| formula | system | theory | remark | A_iso(¹⁷⁷Hf) [MHz] | ¹⁷⁷Hf anisotropic hyperfine parameter b (A∥ = a + 2b) [MHz] |
|---|---|---|---|---|---|
| monoclinic HfO₂ | complex of nitrogen at the oxygen position and zirconium at the hafnium position, charge +2, spin 1/2, on the O site with 3 Hf at a mean 2.08 Å, about C1 symmetry, nucleus: Hf with 7 O at 2.06 to 2.28 Å, 3.09 Å from the atom with the most spin | DFT-HSE06 | the isotropic part lacks core polarization | 17.0 | 1.58 |